Computed values

compound & case & method & iridium–carboxyl oxygen bond length [Å] & iridium–amine nitrogen bond length [Å] & shortest Ir–O(water) distance [Å] & max. iridium–water bond length r(Ir–O$_w$) [Å] \\
\hline
[Ir(C$_2$H$_4$NO$_2$)(H$_2$O)$_4$]²⁺(aq) & octahedral, singlet, ligand bound by 1 amine N and 1 carboxyl O; ligand, in any protonation state: glycinate & B3LYP-D4/C-PCM with no outer waters & 2.013 & 2.047 & 2.066 & 2.115 \\